r2SCAN ΔSCF on r2SCAN+rVV10 geometries run on hydroxylated m-ZrO₂(1̄11) at a bridging OH coverage of 4.5 nm⁻², surface Zr atom (bonded to 6 O, and to O of the adsorbate; 1.6 Å below the adsorbate-free surface's top heavy atom) beside the adsorbed product of the step O-Hf(C5H5)(NMe2)2* + H2O → O-Hf(C5H5)(NMe2)(OH)* + HNMe2 (earlier: HfCp(NMe2)3 binds at O-H and loses NMe2 as HNMe2), 0.75 nm⁻² coverage (remark: its lab check passed, but had no case like this; its calibration, in a metal, may not carry over; the product may have lower forms; less sure for a transition metal in a compound) finished: Zr 3d5/2 binding energy (referenced to the vacuum level of the adsorbate-free surface, calibrated to one measured line) = 186.12 eV
PBEsol ΔSCF on r2SCAN+rVV10 geometries run on α-cristobalite SiO2(101) with 4.9 single silanols per nm², Zr atom (in Cl3H2HfO3Zr; bonded to 2 O and 3 Cl) of the adsorbed product of the step Hf-O-H* + ZrCl4 → Hf-O-ZrCl3* + HCl (earlier: HfCl4 binds at O-H and loses Cl as HCl, then H2O replaces the grafted group's Cl with OH, releasing HCl (three times)), coverage 0.61 per nm² (remark: its lab check passed, but had no case like this; its calibration, in a metal, may not carry over; the product may have lower forms; less sure for a transition metal in a compound) finished: Zr 3d5/2 binding energy (referenced to the vacuum level of the adsorbate-free surface, calibrated to one measured line) = 187.80 eV
PBEsol ΔSCF on r2SCAN+rVV10 geometries run on hydroxylated α-Al₂O₃(0001) surface with 15.3 bridging OH groups per nm², Zr atom (bonded to 4 N, and to O of the surface) of intact adsorbed Zr(NEtMe)4, 0.73 nm⁻² coverage (remark: its lab check passed, but had no case like this; its calibration, in a metal, may not carry over; less sure for a transition metal in a compound) finished: Zr 3d5/2 binding energy (referenced to the vacuum level of the adsorbate-free surface, calibrated to one measured line) = 184.49 eV